Calculated properties

Y6PtTe3S2 (C2/m), chlorine on the sulfur site, substituted fraction x = 1/8 / PBEsol / substitution energy: 1.33 eV
Bi2Sb2Ga2Te9, tin on the antimony site in a sheet, substituted fraction x = 1/4 / PBEsol / substitution energy: -0.10 eV